perovskite SrTiO3 with 1 La for Sr and 1 Al for Ti in 4 formula units (lowest arrangement found, (110) film at +2% biaxial strain, space group P1, pseudocubic axes a ≤ b) was studied in PBEsol on r²SCAN+rVV10 geometries (remark: not checked against measurements; for one orientation of the dopants), where its mean Born effective charge of Sr along a equals 2.57 e, its mean Born effective charge of Sr along b equals 2.52 e, its mean Born effective charge of Sr along c equals 2.65 e, its mean Born effective charge of La along a equals 4.13 e, its mean Born effective charge of La along b equals 4.39 e and its mean Born effective charge of La along c equals 4.30 e.

perovskite SrHfO3:Ba (4 Ba_Sr per 8 f.u.) (disorder represented by one SQS, zero external stress, Pmm2 space group, a ≤ b ≤ c in pseudocubic notation) was studied in PBEsol on r²SCAN+rVV10 geometries (remark: not checked against measurements), where its mean Born effective charge of Sr along a equals 2.56 e, its mean Born effective charge of Sr along b equals 2.52 e, its mean Born effective charge of Sr along c equals 2.69 e, its mean Born effective charge of Ba along a equals 2.68 e, its mean Born effective charge of Ba along b equals 2.71 e and its mean Born effective charge of Ba along c equals 2.74 e.

SrTiO3 perovskite with 2 Gd on Sr sites and 1 strontium vacancy per 8 f.u. (lowest arrangement found, stress-free, space group Pmm2, pseudocubic axes a ≤ b ≤ c) was studied in PBEsol on r²SCAN+rVV10 geometries (remark: not checked against measurements), where its mean Born effective charge of Sr along a equals 2.51 e, its mean Born effective charge of Sr along b equals 2.53 e, its mean Born effective charge of Sr along c equals 2.69 e, its mean Born effective charge of Gd along a equals 4.10 e, its mean Born effective charge of Gd along b equals 4.08 e and its mean Born effective charge of Gd along c equals 3.54 e.

Within PBEsol on r²SCAN+rVV10 geometries, the perovskite phase of SrTiO3 ((001) film clamped to the lattice of SrRuO3, space group Cc, pseudocubic axes a ≤ b) (remark: not checked against measurements; its symmetry isn't settled) is found to have a mean Born effective charge of Sr along a of 2.55 e, a mean Born effective charge of Sr along b of 2.55 e, a mean Born effective charge of Sr along c of 2.53 e, a mean Born effective charge of Ti along a of 6.99 e, a mean Born effective charge of Ti along b of 6.98 e and a mean Born effective charge of Ti along c of 7.23 e.

Within PBEsol on r²SCAN+rVV10 geometries, perovskite SrTiO3:Hf (1 Hf_Ti per 4 f.u.) (P1 phase, (001) film, biaxial strain of 0%, a ≤ b in pseudocubic notation) (remark: not checked against measurements; for one orientation of the dopants) is found to have a mean Born effective charge of Sr along a of 2.51 e, a mean Born effective charge of Sr along b of 2.52 e, a mean Born effective charge of Sr along c of 2.60 e, a mean Born effective charge of Hf along a of 6.38 e, a mean Born effective charge of Hf along b of 6.38 e and a mean Born effective charge of Hf along c of 6.48 e.

Within PBEsol on r²SCAN+rVV10 geometries, Ruddlesden-Popper Sr2TiO4 with 1 Sn for Ti in 4 formula units (stress-free, space group P4/m, the ideal Ruddlesden-Popper cell's axes a ≤ b) (remark: not checked against measurements) is found to have a mean Born effective charge of Sr along a of 2.38 e, a mean Born effective charge of Sr along b of 2.38 e, a mean Born effective charge of Sr along c of 2.71 e, a mean Born effective charge of Sn along a of 4.94 e, a mean Born effective charge of Sn along b of 4.94 e and a mean Born effective charge of Sn along c of 3.90 e.

Within PBEsol on r²SCAN+rVV10 geometries, perovskite SrHfO3 with 1 Sr replaced by La and 1 O by N in a supercell of 8 formula units (unstressed, most stable arrangement identified, Pm space group, pseudo-cubic notation with a ≤ b ≤ c) (remark: not checked against measurements) is found to have a mean Born effective charge of Sr along a of 2.53 e, a mean Born effective charge of Sr along b of 2.58 e, a mean Born effective charge of Sr along c of 2.49 e, a mean Born effective charge of La along a of 4.28 e, a mean Born effective charge of La along b of 3.90 e and a mean Born effective charge of La along c of 3.54 e.

Within PBEsol on r²SCAN+rVV10 geometries, SrTiO3 (perovskite, 4 f.u.) with Sc-for-Ti substitution (×2) and O vacancy (×1) (most favorable arrangement found, cell and ions relaxed, space group Cm (No. 8), referred to pseudo-cubic axes a ≤ b ≤ c) (remark: not checked against measurements) is found to have a mean Born effective charge of Sr along a of 2.48 e, a mean Born effective charge of Sr along b of 2.45 e, a mean Born effective charge of Sr along c of 2.56 e, a mean Born effective charge of Sc along a of 4.71 e, a mean Born effective charge of Sc along b of 4.10 e and a mean Born effective charge of Sc along c of 4.01 e.

a superlattice of alternating (001) layers of perovskite SrTiO3 and SrSnO3 (cation planes per layer: 1 and 1, stress: zero, space group: P1, axes: pseudocubic with a ≤ b) was studied in PBEsol on r²SCAN+rVV10 geometries (remark: not checked against measurements; its symmetry isn't settled), where its mean Born effective charge of Sr along a equals 2.50 e, its mean Born effective charge of Sr along b equals 2.52 e, its mean Born effective charge of Sr along c equals 2.62 e, its mean Born effective charge of Ti along a equals 6.72 e, its mean Born effective charge of Ti along b equals 6.74 e and its mean Born effective charge of Ti along c equals 5.77 e.

Within PBEsol on r²SCAN+rVV10 geometries, perovskite SrTiO3:Hf (3 Hf_Ti per 8 f.u.) (one SQS realization, zero-stress geometry, s.g. P1, a ≤ b ≤ c in pseudocubic notation) (remark: not checked against measurements) is found to have a mean Born effective charge of Sr along a of 2.51 e, a mean Born effective charge of Sr along b of 2.51 e, a mean Born effective charge of Sr along c of 2.59 e, a mean Born effective charge of Hf along a of 6.01 e, a mean Born effective charge of Hf along b of 6.02 e and a mean Born effective charge of Hf along c of 6.49 e.

a superlattice of alternating (110) layers of perovskite SrTiO3 and BaZrO3 (1 and 1 cation planes in turn, stress-free, space group Fmm2, pseudocubic axes a ≤ b) was studied in PBEsol on r²SCAN+rVV10 geometries (remark: not checked against measurements), where its mean Born effective charge of Sr along a equals 2.60 e, its mean Born effective charge of Sr along b equals 2.60 e, its mean Born effective charge of Sr along c equals 2.61 e, its mean Born effective charge of Ba along a equals 2.71 e, its mean Born effective charge of Ba along b equals 2.71 e and its mean Born effective charge of Ba along c equals 2.79 e.

Within PBEsol on r²SCAN+rVV10 geometries, RP Sr3Sn2O7 (Cmc21, zero stress, ideal RP cell axes, a ≤ b) (remark: not checked against measurements) is found to have a mean Born effective charge of Sr along a of 2.43 e, a mean Born effective charge of Sr along b of 2.43 e, a mean Born effective charge of Sr along c of 2.62 e, a mean Born effective charge of Sn along a of 4.28 e, a mean Born effective charge of Sn along b of 4.28 e and a mean Born effective charge of Sn along c of 3.85 e.

Within PBEsol on r²SCAN+rVV10 geometries, the perovskite phase of SrSnO3 ((001) thin film at a biaxial misfit strain of +1%, Pnma symmetry, a ≤ b in pseudocubic notation) (remark: not checked against measurements) is found to have a mean Born effective charge of Sr along a of 2.55 e, a mean Born effective charge of Sr along b of 2.55 e, a mean Born effective charge of Sr along c of 2.48 e, a mean Born effective charge of Sn along a of 4.31 e, a mean Born effective charge of Sn along b of 4.31 e and a mean Born effective charge of Sn along c of 4.26 e.

Within PBEsol on r²SCAN+rVV10 geometries, perovskite SrTiO3:Ba (4 Ba_Sr per 8 f.u.) (one quasi-random cell, (110) film at +2% biaxial strain, space group Cc, pseudocubic axes a ≤ b) (remark: not checked against measurements; for one orientation of the dopants) is found to have a mean Born effective charge of Sr along a of 2.59 e, a mean Born effective charge of Sr along b of 2.59 e, a mean Born effective charge of Sr along c of 2.61 e, a mean Born effective charge of Ba along a of 2.74 e, a mean Born effective charge of Ba along b of 2.74 e and a mean Born effective charge of Ba along c of 2.81 e.

perovskite SrTiO3 with 6 Sr replaced by Y and 6 Ti by Al in a supercell of 8 formula units (unstressed Pm structure, one quasi-random configuration, a ≤ b ≤ c in pseudocubic notation) was studied in PBEsol on r²SCAN+rVV10 geometries (remark: not checked against measurements), where its mean Born effective charge of Sr along a equals 2.46 e, its mean Born effective charge of Sr along b equals 2.62 e, its mean Born effective charge of Sr along c equals 2.80 e, its mean Born effective charge of Y along a equals 3.84 e, its mean Born effective charge of Y along b equals 4.04 e and its mean Born effective charge of Y along c equals 3.81 e.

perovskite SrTiO3 with 1 Mg and 2 Ta both substituting for Ti per 8 formula units (lowest-energy config. found, stress = 0, SG P1, pseudocubic a ≤ b ≤ c) was studied in PBEsol on r²SCAN+rVV10 geometries (remark: not checked against measurements; its symmetry isn't settled), where its mean Born effective charge of Sr along a equals 2.53 e, its mean Born effective charge of Sr along b equals 2.53 e, its mean Born effective charge of Sr along c equals 2.62 e, its mean Born effective charge of Mg along a equals 2.59 e, its mean Born effective charge of Mg along b equals 2.59 e and its mean Born effective charge of Mg along c equals 2.72 e.